DFT results

According to r2SCAN+rVV10, tetragonal TiHfTe (space group P4/nmm) has a volume per atom of 22.9 Å³/atom.

At the r2SCAN+U level, orthorhombic NiZnLiF6 (space group Cmmm) shows a calculated lowest direct bandgap of 1.03 eV.

According to r²SCAN, rocksalt NiH has a total magnetic moment per atom of 0.00 μB per atom.

According to r2SCAN+rVV10, rhombohedral Zr2Cs3Cl9 (space group R-3) has a volume per atom of 29.3 Å³/atom.